r2SCAN+rVV10 gives the reaction Mg-O-H* + SiMe3(NMe2) → Mg-O-SiMe3* + HNMe2 (next cycle's ligand exchange; following O-H* + MgCp2 → O-Mg(C5H5)* + CpH and then O-Mg(C5H5)* + H2O → O-Mg(OH)* + CpH; the grafted Mg is bonded to two O and one OH of the surface) on (101)-oriented alpha-cristobalite SiO2 with a silanol number of 4.9 OH/nm2 (all single silanols) (simulation box cross-sectional area: 1.63 nm2) (remark: the reference surface relaxed to a lower form; the saddle covers only part of the step; the starting fragment isn't quite the equation's) a zero-point energy correction to the activation barrier from the adsorbed state of 0.06 eV and a zero-point energy correction to the transition-state energy relative to the separated reactants of 0.05 eV.